crystal	symmetry	case	method	remark	result
AgAlHg₂Se₄	I4̄2m	-	HSE06 hybrid DFT	-	computed direct gap E_g^dir 0.99 eV
HfSe2S	P21/m	-	Boltzmann equation in r²SCAN+rVV10	relaxed again to a c axis 6% shorter than its try's	r2SCAN BTE coherent share of κ_lat at room temperature 6.81 %; mean relative spectral width of the phonon modes at room temperature from Boltzmann transport theory at the r²SCAN level 5.83 %; average κ_L at room temperature (BTE, r2SCAN) 2.05 W m-1 K-1
AlCu₂GaS₃Se	P1	-	r2SCAN meta-GGA	-	total magnetic moment per atom 0.00 μB/atom
LiNbO3-type lithium tantalate(011̄5) surface	-	-	r2SCAN meta-GGA	-	surface energy γ 1.37 J/m²
Ca2Hf7O16	R-3	-	DD-r²SCANH with spin-orbit coupling	-	computed energy band gap 6.96 eV
cubic SbTi₃	-	-	r2SCAN meta-GGA	-	B_0 120 GPa
nickel metasilicate (NiSiO₃)	C2/c	(110) surface	r²SCAN+U	-	surface energy γ 1.07 J/m²
La3Ta2N6	I4/mmm	-	r2SCAN meta-GGA	-	ħω_p (r²SCAN) 2.83 eV; r2SCAN resistivity of a square wire of width 8 nm at room temperature 49.6 micro-ohm cm; phonon-limited resistivity at 77 K from the Ziman formula (r2SCAN) 5.67 micro-ohm cm; r2SCAN Drude scattering time τ at room temperature 11.9 fs; temperature coefficient of resistivity (TCR) due to electron-phonon scattering at room temperature, calculated with r2SCAN 0.423 % per K; ratio of the largest to the smallest principal resistivity calculated with r2SCAN 111.27